Simulation summary

Formula	System	Method	Remark	Depth of the projectile at t = 304.5 fs [Å]
dimerized Si(100) (2×1) with a single Br chemisorbed on every dimer atom	one impact of a neutral 50 eV Ar atom, θ = 55°, impact parameters 1.80 Å to Br at 2.1 Å above the top and 1.84 Å to Br at 2.1 Å above the top, T = 0 K, depth z positive into the slab from the highest host atom, z < 0 above it	r2SCAN molecular dynamics	one trajectory, not a mean	-6.05